Crystal, Symmetry, Case, Method, Result, measured
Ba₂Au₃Si, "Pmm2, no. 25", -, BEEF-vdW, atomic volume 29.1 Å³ per atom, -
mercury selenide, "P3₂21, no. 154", -1.5% uniaxial strain along [1-100], HSE, calculated energy gap 2.05 eV, unstrained HgSe (F-43m): band gap 0.0 eV (zero-gap material)
Sc₂InGaN₄, "R3m, no. 160", -, vdW-DF3-opt2, formation energy from the elements -1.06 eV per atom, -
chalcopyrite AgFeSe2, I-42d, -, GGA-PBEsol, total magnetic moment per atom 0.00 μB/atom, -